First-principles data

Calculations on an unsupported 6-cation-layer (001) slab cleaved from ferroelectric o-HfO₂ (Pca21) (polar axis c, with 1 × (O replaced by N on the positive face and H⁺ added on the negative face) per 26 Å² cell) with HSE06 on r2SCAN+rVV10 geometries (remark: not checked against measurements; sensitive to the arrangement of H; the k-mesh can miss a band edge) yield a surface ionization energy at the positive end of the polarization of 7.64 eV, an IE of the P⁻ face of 7.00 eV, an electron affinity (EA) on the face with positive polarisation charge of 2.90 eV, a χ (P⁻ surface) of 2.26 eV and a calculated band gap (counting any surface states) of 4.74 eV.

Calculations on an unsupported 8-cation-layer (101) slab cleaved from ferroelectric o-Hf₀.₅Zr₀.₅O₂ (Pca21) (polar axis c, Hf and Zr in alternate planes, with 1 × (Cl⁻ added on the positive face and H⁺ added on the negative face) per 37 Å² cell) with r2SCAN+rVV10 (remark: not checked against measurements; sensitive to the arrangement of H; the k-mesh can miss a band edge) yield a surface ionization energy at the positive end of the polarization of 7.29 eV, an IE of the P⁻ face of 5.94 eV, an electron affinity (EA) on the face with positive polarisation charge of 3.08 eV, a χ (P⁻ surface) of 1.73 eV and a calculated band gap (counting any surface states) of 4.21 eV.

Calculations on an unsupported 8-cation-layer (101) slab cleaved from ferroelectric o-ZrO₂ (Pca21) (polar axis c, with 1 × (OH⁻ added on the positive face and H⁺ added on the negative face) per 37 Å² cell) with HSE06 on r2SCAN+rVV10 geometries (remark: this method missed its lab check; sensitive to the arrangement of H; the k-mesh can miss a band edge) yield a bulk-referenced IP on the positive side of the polarization of 6.94 eV and an IP (bulk VBM, P⁻ surface) of 6.82 eV.

With one-shot HSE06 on r2SCAN+rVV10 orbitals and geometries, we obtain for a free-standing (110) film of 4 cation layers cut from rutile (P42/mnm) GeO2 (in-plane lattice relaxed, with areas as cut, bare) (remark: not checked against measurements; the k-mesh can miss a band edge) an ionisation energy I (mean of top and bottom faces) of 9.23 eV, an electron affinity averaged over both surfaces of 5.62 eV and a calculated band gap (counting any surface states) of 3.60 eV.